Simulation summary

HfMoN2 (hafnium molybdenum nitride) (Pmma, No. 51) by HSE06 (remark: doubtful: it includes the strain energy of another functional's geometry) → ΔHf -1.03 eV per atom
YHfGe (yttrium hafnium germanide) (P4/nmm, No. 129) by vdW-DF3-opt2 → ΔHf -0.71 eV per atom
KTaF6 (R-3) by LDA (remark: doubtful: it includes the strain energy of another functional's geometry) → ΔHf -3.39 eV per atom
RbMgTlF4 (rubidium magnesium thallium fluoride) (I4mm, No. 107) by SevenNet-l3i5 (machine-learned potential) → ΔHf -2.87 eV per atom
Co-Ni-Sn compound CoNiSn4 (R-3m, No. 166) by r2SCAN+rVV10 → ΔHf -0.10 eV per atom
BaPdO3 (Pm-3m) by PBEsol → ΔHf -1.45 eV per atom
CoNiGe4 (cobalt nickel germanide) (R-3m, No. 166) by LDA → ΔHf -0.15 eV per atom
Mg2CrSO8 (Amm2) by r2SCAN → ΔHf -2.19 eV per atom
Ba-Zn compound Ba2Zn3 (Immm, No. 71) by HSE06 (remark: doubtful: it includes the strain energy of another functional's geometry) → ΔHf -0.17 eV per atom
Hf2NbAlC4 (hafnium niobium aluminum carbide) (Pmmm, No. 47) by r2SCAN+SOC → ΔHf -0.61 eV per atom
Sc-Re-Ni compound ScReNi4 (F-43m, No. 216) by AM05 (remark: doubtful: it includes the strain energy of another functional's geometry) → ΔHf -0.09 eV per atom
Pb2Se3S (Fmm2, No. 42) by PBEsol → ΔHf -0.32 eV per atom
FeRu2Co3Ga6 (C2/m) by HSE06 → ΔHf -0.13 eV per atom
Ga2Al2BAs5 (R3m) by r2SCAN → ΔHf -0.32 eV per atom
Ca-Mg-Au compound CaMg2Au2 (I4/mmm, No. 139) by AM05 → ΔHf -0.56 eV per atom
NaK2Cl3 (sodium potassium chloride) (I4/mmm, No. 139) by MS0 → ΔHf -2.04 eV per atom
Mg5Y3 (I4/mmm) by rev-vdW-DF2 → ΔHf -0.09 eV per atom
Nb3V3C5N (P4/mmm, No. 123) by r2SCAN → ΔHf -0.65 eV per atom
Pt4AlGa3Ge4 (platinum aluminum gallium germanide) (P-43m, No. 215) by r2SCAN+SOC → ΔHf -0.53 eV per atom
MgVN2 (magnesium vanadium nitride) (R-3m, No. 166) by BLYP → ΔHf -1.21 eV per atom
Mg-Y-Cu compound MgYCu2 (P4/mmm, No. 123) by r2SCAN → ΔHf -0.11 eV per atom
Na3AgTe (sodium silver telluride) (P6_3/m, No. 176) by rev-vdW-DF2 (remark: doubtful: it includes the strain energy of another functional's geometry) → ΔHf -0.46 eV per atom
BaSrAgZn (R3m) by PBEsol → ΔHf -0.20 eV per atom
LaPdTe (P-6m2) by PBEsol → ΔHf -1.18 eV per atom
Ti-Cu-Au compound TiCuAu (I4mm, No. 107) by r2SCAN → ΔHf -0.32 eV per atom
Hg5S2SeTe2 (R3m, No. 160) by r2SCAN → ΔHf -0.19 eV per atom
Au-Pd compound Au3Pd2 (I4/mmm, No. 139) by r2SCAN → ΔHf -0.10 eV per atom
Ru-Pt-Al compound RuPtAl2 (P4/mmm, No. 123) by HSE06 (remark: doubtful: it includes the strain energy of another functional's geometry) → ΔHf -1.16 eV per atom
CuTaN2 (copper tantalum nitride) (I4_1/amd, No. 141) by PBEsol → ΔHf -0.57 eV per atom
GaAlPBi (Pmm2, No. 25) by r2SCAN → ΔHf -0.20 eV per atom
CaSeO4 (I-4) by r2SCAN → ΔHf -1.67 eV per atom [experiment: CaSeO4 (phase not stated): formation enthalpy = -1112.1 kJ/mol (powder, 298 K, solution calorimetry)]
Mg4Cd2Te5Se (P1) by PBEsol → ΔHf -0.72 eV per atom